First-principles data

PET-OMAD-S (machine-learned potential) predicts that intermetallic AuCuSn₂ [No. 146] has a bulk modulus of 85 GPa. GGA-PBE predicts that Hf₂NbTa₂C₅ (hafnium niobium tantalum carbide) [No. 44] (+1.5% shear strain between [100] and [001]) has a mean distance to the nearest neighbour of 2.238 Å, a shortest distance from C to its first shell of neighbours of 2.218 Å and a longest distance from C to its first shell of neighbours of 2.347 Å. DFT-LDA predicts that LiLaVAs₂ (lithium lanthanum vanadium arsenide) [No. 47] (+3.6% biaxial strain in the (100) plane) (remark: doubtful) has an energy relative to the unstrained cell of 14.65 meV/atom. AM05 gives Ti [Fm-3m] a bulk modulus of 118 GPa. When Ti (phase not stated) is measured, the bulk modulus is 109 GPa (120 K). GGA-PBE gives CdS [P63mc] (at 4.5 GPa) a change in volume of -6.906 %. DFT-LDA predicts that InGaAl₄As₆ (indium gallium aluminum arsenide) [No. 21] (+1.2% biaxial strain in the (001) plane) has a calculated band gap of 0.93 eV. GGA-PBE predicts that Ga₄AlP₅ (gallium aluminum phosphide) [No. 8] (+2% biaxial strain in the (001) plane) has a volume of 21.4 Å³ per atom. GGA-PBE predicts that a 2D slab of WS₂ (tungsten sulfide) (+4.8% biaxial strain in its plane) has an electron affinity of 4.58 eV.